First-principles data

When GaF3 + CH3CH2OH → Ga(CH3CH2O)F2 + HF (gas-phase protonolysis) is calculated with PW6B95-D3(BJ)//ωB97X-D3(BJ), the reaction enthalpy at 298 K is 14.9 kJ/mol.

When CO2 adsorbed on CO-precovered Mo(321) with 9.0 CO per nm² (slab area 1.11 × 10⁻¹⁴ cm² per cell) is calculated with rev-vdW-DF2 (remark: the layer rearranges into a higher form than its reference, and a lower one may exist; the layer has a lower arrangement that the search missed; the search may have missed a lower arrangement of the layer), the shortest bond from adsorbate O to surface Mo is 2.11 Å, the shortest bond from adsorbate C to surface Mo is 2.13 Å and the longest O-C bond length within the adsorbate is 1.34 Å.